Formula, Space group, System, Functional, E(ε) − E(0) [meV per atom], Average in-plane stress (σ_xx + σ_yy)/2 (tensile > 0) [GPa]
GeBi4Te7, P-3m1, +3% biaxial strain in the (0001) plane, GFN1-xTB (tight binding), 7.800, 1.408